Formula & Symmetry & Case & Functional & Remark & Result \\
\hline
bixbyite yttrium oxide & - & zinc replacing yttrium, charge +1, spin 1, on the Y site with 6 O at a mean 2.28 Å, about C2 symmetry, nucleus: Y with 6 O at 2.24 to 2.33 Å, 2.26 Å from the atom with the most spin, mean of 2 alike & DD-PBE0 on HSE06 geometries & a lower, rearranged state exists & net spin within the atom's Voronoi cell -0.012 electrons \\
o-hafnium oxide & No. 29 & oxygen–silicon defect pair (O_i–Si_Hf), charge +1, spin 1/2, about C1 symmetry, nucleus: Hf with 8 O at 2.03 to 2.87 Å, 2.87 Å from the atom with the most spin & DD-PBE0 on HSE06 geometries & the electron may be partly the host's own & net spin within the atom's Voronoi cell 0.000 electrons \\
zinc-blende SiGe & F-43m & Mn on Si's site, an ordered alloy, charge 0, spin 3/2, about C3v symmetry, nucleus: Mn with 4 Ge at 2.45 to 2.51 Å, part of the defect and with the most spin & HSE06 & may be spin-contaminated; sensitive to the k-mesh & net spin within the atom's Voronoi cell 4.318 electrons; l = 0 projected spin population in the atom's PAW sphere 0.043 electrons; l = 1 component of the spin population in the atom's PAW sphere 0.011 electrons; d contribution to the site's PAW-sphere spin magnetisation 4.026 electrons \\
4H-silicon carbide & - & oxygen–titanium defect pair (O_i–Ti_Si), 4H polytype, charge +1, spin 1/2, on the quasi-cubic site of Si, about Cs symmetry, nucleus: Si with 1 O at 1.69 Å and 3 C at 1.83 to 1.86 Å, 2.67 Å from the atom with the most spin & DD-PBE0 on HSE06 geometries & - & net spin within the atom's Voronoi cell 0.012 electrons \\
baddeleyite (zirconia) & - & tantalum–chlorine defect pair (Ta_Zr–Cl_O), charge 0, spin 1, on the O site with 3 Zr at a mean 2.09 Å, about C1 symmetry, nucleus: O with 3 Zr at 2.15 to 2.21 Å and 1 Ta at 2.16 Å, 2.16 Å from the atom with the most spin & r²SCAN on HSE06 geometries & - & net spin within the atom's Voronoi cell 0.081 electrons \\
diamond-cubic Ge & Fd-3m & interstitial H, at the measured lattice, charge 0, spin 1/2, about D3d symmetry, nucleus: Ge with 4 Ge at 2.44 to 2.45 Å, 7.66 Å from the atom with the most spin, mean of 6 alike & PBEsol on HSE06 geometries & this charge is never the stable one; probably depends on the cell's size & net spin within the atom's Voronoi cell 0.006 electrons \\
β-silicon nitride & - & titanium–phosphorus defect pair (Ti_Si–P_Si), charge 0, spin 1/2, about C1 symmetry, nucleus: Si with 4 N at 1.68 to 1.76 Å, 2.99 Å from the atom with the most spin & PBEsol on HSE06 geometries & - & net spin within the atom's Voronoi cell 0.024 electrons \\
silicon (Si) & - & sodium–platinum defect pair (Na_i–Pt_Si), charge 0, spin 1/2, about C1 symmetry, nucleus: Si with 3 Si at 2.28 to 2.50 Å, 1 Pt at 2.37 Å and 1 Na at 2.56 Å, 2.37 Å from the atom with the most spin & PBEsol on HSE06 geometries & the ground state is unsure & net spin within the atom's Voronoi cell 0.047 electrons \\
HfZrO4 & Pc & W on Hf's site, polar orthorhombic phase, Hf and Zr in alternate (001) planes, charge +1, spin 1/2, about C1 symmetry, nucleus: Zr with 7 O at 2.03 to 2.28 Å, 3.49 Å from the atom with the most spin & HSE06 & - & net spin within the atom's Voronoi cell 0.002 electrons; l = 0 projected spin population in the atom's PAW sphere 0.001 electrons; d contribution to the site's PAW-sphere spin magnetisation 0.001 electrons \\
HfSiO4 & I41/amd & Si on Hf's site next to a vacancy of Hf, charge 0, spin 1, about C1 symmetry, nucleus: Hf with 8 O at 1.98 to 2.38 Å, 3.98 Å from the atom with the most spin & HSE06 & - & net spin within the atom's Voronoi cell -0.008 electrons; l = 1 component of the spin population in the atom's PAW sphere -0.001 electrons; d contribution to the site's PAW-sphere spin magnetisation -0.007 electrons \\
zinc-blende InP & F-43m & O on P's site next to Si on In's site, charge +1, spin 1/2, about Cs symmetry, nucleus: In with 4 P at 2.55 to 2.58 Å, 4.17 Å from the atom with the most spin, mean of 2 alike & DD-PBE0 on HSE06 geometries & this charge is never the stable one & net spin within the atom's Voronoi cell 0.008 electrons \\
aluminum nitride (AlN) & - & titanium–sulfur defect pair (Ti_Al–S_N), charge +1, spin 1/2, about Cs symmetry, nucleus: Ti with 4 N at 1.91 to 2.38 Å and 1 S at 2.36 Å, part of the defect and with the most spin & HSE06 & - & net spin within the atom's Voronoi cell 0.839 electrons; l = 0 projected spin population in the atom's PAW sphere 0.006 electrons; l = 1 component of the spin population in the atom's PAW sphere 0.006 electrons; d contribution to the site's PAW-sphere spin magnetisation 0.780 electrons \\
alpha-quartz silica & No. 154 & sulfur–aluminum defect pair (S_O–Al_Si), charge +2, spin 1/2, about C1 symmetry, nucleus: S with 1 O at 1.58 Å and 1 Si at 2.35 Å, part of the defect and with the most spin & DD-PBE0 on HSE06 geometries & - & net spin within the atom's Voronoi cell 0.754 electrons \\
hexagonal lanthanum oxide & - & germanium–fluorine defect pair (Ge_La–F_O), charge -1, spin 1/2, on the O site with 4 La at a mean 2.39 Å, about C1 symmetry, nucleus: Ge with 2 O at 1.93 to 1.99 Å and 1 La at 3.24 Å, part of the defect and with the most spin & DD-PBE0 on HSE06 geometries & this charge is never the stable one & net spin within the atom's Voronoi cell 0.492 electrons \\
diamond (carbon) & - & substitutional yttrium dopant, charge 0, spin 1/2, about Cs symmetry, nucleus: Y with 12 C at 1.94 to 2.65 Å, part of the defect, 1.94 Å from the atom with the most spin & HSE06 & - & net spin within the atom's Voronoi cell 0.115 electrons; l = 0 projected spin population in the atom's PAW sphere -0.002 electrons; l = 1 component of the spin population in the atom's PAW sphere 0.127 electrons; d contribution to the site's PAW-sphere spin magnetisation 0.177 electrons; f component of the site's PAW-sphere spin magnetisation 0.031 electrons \\
rutile SnO2 & P42/mnm & Tc on Sn's site, charge 0, spin 3/2, about D2h symmetry, nucleus: Sn with 6 O at 2.06 to 2.07 Å, 3.71 Å from the atom with the most spin, mean of 4 alike, the higher in isotropic coupling's size of 2 such & r²SCAN on HSE06 geometries & - & net spin within the atom's Voronoi cell 0.004 electrons \\